Computed values

According to r²SCAN on HSE06 geometries, a Ti-for-Ga substitution in beta-gallium sesquioxide (charge 0, spin 1/2, on the Ga site with 6 O at a mean 2.00 Å, about Cs symmetry, nucleus: Ga with 4 O at 1.83 to 1.86 Å, 3.45 Å from the atom with the most spin, mean of 2 alike) has an e²qQ/h for ⁶⁹Ga of 14.4 MHz and a Voronoi spin population of the atom of 0.000 electrons.